AgAuSiSe3 (No. 14) by r2SCAN+rVV10 => κ_ph,a (300 K, r2SCAN BTE) 0.42 W/(m K), r2SCAN lattice thermal conductivity κ_L in the b direction at 300 K from the phonon Boltzmann equation 0.44 W/(m K), c-axis phonon thermal conductivity κ_ph at T = 300 K (Boltzmann transport equation, r²SCAN meta-GGA) 0.63 W/(m K), mean free path above which phonons carry half of the heat at 300 K (Boltzmann transport, r²SCAN) 10.6 nm, mean κ_lat at 300 K with no phonon–isotope scattering (r2SCAN phonon BTE) 0.49 W/(m K), τ_4ph⁻¹/τ_tot⁻¹ for heat-carrying modes (r2SCAN-BTE, T = 300 K) 24.4 %
AuSbTe (No. 156) by r2SCAN+rVV10 => volume per atom 25.2 Å³/atom
Tb2Fe3Al (P63/mmc) by r2SCAN (remark: 4f moments left out) => largest atom-resolved magnetic moment 2.60 Bohr magnetons, saturation magnetization 0.00 T, absolute value of the spin polarization at E_F 0.00 %, energy of the lowest non-ferromagnetic order relative to the ferromagnetic state -102 meV per magnetic atom
chernovite-(Y) (YAsO4) by DD-r2SCANH with spin-orbit coupling => calculated VBM–CBM gap 7.78 eV
Ga2AlN3 (Imm2) by r2SCAN => bulk elastic modulus 201 GPa
PbCuCrS3 (lead copper chromium sulfide) (No. 63) by HSE06 => calculated VBM–CBM gap 0.79 eV
ZrTiRu2Rh2Al2 (No. 115), temperature: 300 by r2SCAN => τ_4ph⁻¹/τ_tot⁻¹ for heat-carrying modes (r2SCAN-BTE, T = 300 K) 3.0 %, mean free path above which phonons carry half of the heat at 300 K (Boltzmann transport, r²SCAN) 53.0 nm
BaSr3Sc2Ta2O12 (Pn-3) by r2SCAN => calculated density 6.50 g/cc, decomposition energy (negative if stable) 8 meV per atom, atomisation energy per atom 6.77 eV atom⁻¹